[LDA] Dy-doped, O-deficient tetragonal Hf₀.₅Zr₀.₅O₂ (P42/nmc) with Dy on 12.5% of cation sites and compensating vacancies on 3.12% of O sites, stress-free, one quasi-random Hf14Zr14Dy4O62 cell (remark: not checked against measurements; the tetragonal cell is distorted, and is tetragonal only on average; nearer to cubic than to tetragonal): shortest edge of the pseudocubic cell = 5.067 Å, middle edge of the pseudocubic cell = 5.074 Å, longest edge of the pseudocubic cell = 5.077 Å
[HSE] baddeleyite (ZrO₂), H-H pair (Hᵢ–Hᵢ), charge -1, spin 1/2, about C1 symmetry, nucleus: Zr with 7 O at 2.04 to 2.31 Å, 4.01 Å from the atom with the most spin (remark: hardly checked against measurements for such a metal; this charge is never the stable one; much of the isotropic part may be the PAW potential's error; the isotropic part is numerically unsure by about 3 MHz; the orbital term is left out, and may be large; the isotropic part lacks core polarization): isotropic ⁹¹Zr hyperfine coupling a = 5.15 MHz
[r2SCAN+rVV10] amorphous SiO₂ (4.1 OH per nm²) with Ru(tmm)(CO)₃ chemisorbed as O-Ru(CO)₃(tmm·H)* via H transfer from O-H* to the tmm ligand, reaction Ru(CO)3(tmm·H)* + H2 → RuH(CO)3(tmm·H)* + H* (with that H on an atom that held the fragment), 1.45 nm² cell (remark: one patch of a glass that a learned potential made; the slab has a lower form): Bader charge of the reacting O atom at the transition state = -1.53 e, Bader charge of the reacting Ru atom at the transition state = 0.99 e
[LAK on r2SCAN geometries] glassy InGaZnO₄, O atom (bonded to 2 Ga and 1 Zn; 3.81 Å from the defect) at interstitial H (charge -1; as a hydroxyl; nearest metals Ga at 2.4 Å, Ga at 2.6 Å, Zn at 2.9 Å, In at 2.9 Å and Zn at 3.0 Å) (remark: such values missed their lab check; a learned potential made the glass; it may ionize in a larger cell; metals trap two of the electrons, and in HSE06 such forms are almost never as stable as charge +1; includes a lasting rearrangement of the glass): quadrupole coupling C_Q of ¹⁷O = 3.55 MHz
[r²SCAN] beta-Ga₂O₃ in C2/m, substitutional C on the O site (C(O)), charge +4, at a 4-fold site of Ga and a 3-fold site of O, C1 symmetry, local vibrational mode: the 2nd highest of 3 found about its light atoms (remark: its lab check passed, but had no case like this; further local modes may be missing): harmonic wavenumber = 1428 cm-1, harmonic wavenumber (80-site cell, one k-point) = 1487 cm-1, harmonic wavenumber (¹³C in place of ¹²C at the defect's C) = 1387 cm-1, harmonic wavenumber (¹⁸O in place of ¹⁶O at an O 1.30 Å from the defect's C) = 1416 cm-1
[HSE] rhombohedral BaTiO3 in R3m, interstitial Al (remark: a lower state may be missing; the host's gap is unsure; this method missed its lab check): transition level above valence band (+3/+2) = 3.38 eV, transition level below conduction band (+3/+2) = 0.91 eV
[r²SCAN] amorphous In-Ga-Zn oxide (In:Ga:Zn = 3:2:1), In atom (bonded to 5 O; 3.66 Å from the defect) at an O vacancy holding one H (charge -1; as H on metal; the missing O was bonded to 3 In and 1 Ga; nearest metals Ga at 1.6 Å, In at 1.7 Å, In at 2.3 Å, In at 2.5 Å and Ga at 3.7 Å) (remark: not checked against measurements; a learned potential made the glass; it may ionize in a larger cell; metals trap two of the electrons, and in HSE06 such forms are almost never as stable as charge +1; without the cell's charged background, about 0.2 eV higher per unit of positive charge; with the core hole its sign may differ): initial-state In 1s binding-energy shift (relative to its element's mean in the defect-free film) = 0.13 eV, initial-state In 1s binding-energy shift (relative to the same atom without the defect) = -0.09 eV
[HSE] N vacancy filled by CH₃ in a freestanding h-BN monolayer (remark: the same atoms are lower as another defect; such sites, shapes and spins missed their lab check): net spin moment (charge +2) = 0.0 μB, net spin moment (charge +1) = 1 μB, net spin moment (charge 0) = 0.0 μB, net spin moment (charge -1) = 1 μB, net spin moment (charge -2) = 0.0 μB